Calculations on CuCdAs (P6$_3$mc, hexagonal) (at the lattice parameters of CuZnAs) with PET-MAD-S 1.6 (machine-learned potential) (remark: without LO-TO splitting) yield a maximum zone-center phonon frequency (no LO-TO splitting) of 255 cm⁻¹.
Calculations on RhSn$_2$ (I4/mcm, tetragonal) (ε$_{biax}$ = +2% in the (001) plane) with r2SCAN+D3(BJ) yield a DOS within ~0.2 eV of E$_F$ of 0.360 states/eV per atom and a mean biaxial stress (tension positive) of 4.815 GPa.
Calculations on Ca2Mg2AsSe2Cl (Imm2) with PBEsol+D3 yield a volume per atom of 22.7 Å3/atom.
Calculations on Ta$_3$Mn$_2$ (R-3m, rhombohedral) with GGA-PBEsol yield a DOS within ~0.2 eV of E$_F$ of 0.589 states/eV per atom, a G$_H$ of 88.79 GPa, a VRH-averaged elastic modulus E of 236.8 GPa, an elastic modulus C$_{11}$ of 348.9 GPa, an elastic modulus C$_{12}$ of 187.7 GPa and an elastic modulus C$_{13}$ of 184.8 GPa.
Calculations on PbGe$_7$ (P3m1, trigonal) with GGA-PBEsol yield a softest optical mode frequency at q = 0 (negative if unstable) of 29.21 cm⁻¹.
Calculations on TiIrCoAl (F-43m, cubic) (at 12 GPa) with PBEsol+DMFT yield a maximum long-time d-shell magnetic moment in the paramagnetic phase of 0.622 μ_B, a largest instantaneous d-shell magnetic moment of 1.544 μ_B and a m*/m$_{band}$ of 1.995.
Calculations on CaIrZn (Imma, orthorhombic) with N12 yield a calculated band gap E$_g$ of 0.00 eV.
With vdW-DF3-opt2, we obtain for LiSb$_3$O$_4$Cl$_2$ (Amm2, orthorhombic) (ε$_{biax}$ = +2% in the (100) plane) a calculated direct band gap of 2.535 eV.
Calculations on W4NiGaC2 (P-6m2) with r2SCAN+rVV10 (remark: doubtful: the average over energy may be far from the value at the Fermi level itself, and can even change the other way) yield a DOS within ~0.2 eV of E$_F$ of 0.638 states/eV per atom.
With HSE, we obtain for Hf$_3$Zn (P4/mmm, tetragonal) an elastic modulus C$_{13}$ of 94.19 GPa, an elastic modulus C$_{33}$ of 139.3 GPa, an elastic modulus C$_{44}$ of 102.5 GPa, a VRH Poisson's ratio of 0.264, an aggregate compressional wave velocity V$_P$ of 4.024 km s⁻¹ and an isotropic aggregate V$_S$ of 2.277 km s⁻¹.
With HISS, we obtain for Ca$_2$Cu (I4/mmm, tetragonal) an average Fermi velocity of 5.243 10⁵ m/s.
Calculations on HfZrW$_4$ (F-43m, cubic) with r²SCAN yield a DOS within ~0.2 eV of E$_F$ of 0.384 states/eV per atom, a Drude ħω_p (rms average over x, y and z) of 4.599 eV and a ρ$_{0λ}$ averaged over transport directions of 15.95 10⁻¹⁶ Ω m².